Simulation summary

YVB4 in Pmmm by PET-OMAD-S (machine-learned potential) -> average volume per atom 10 Å³/atom
Co$_2$PtNi$_5$ in Cmmm by MACE-MPA-0 (machine-learned potential) -> E$_{form}$ 0.0 eV/atom
In$_3$Mn$_2$FeO$_9$ in Cmc2$_1$ by PBE+U -> average volume per atom 12 Å³/atom
ordered MgS$_{0.5}$Se$_{0.5}$ in R-3m by revTPSS -> theoretical energy band gap 2.2 eV
V$_2$O$_3$F in C2/m by PBE+U -> magnetization M 0.5 μ_B/atom
cristobalite-type boron arsenate, biaxially strained by +1.5% in the (110) plane by PBEsol -> total (electronic + ionic) dielectric constant 6
Au$_2$Zn in Fd-3m by PET-MAD-S 1.6 (machine-learned potential) -> average volume per atom 19 Å³/atom
GeSi3 in P-4m2 by LDA -> theoretical energy band gap 0.3 eV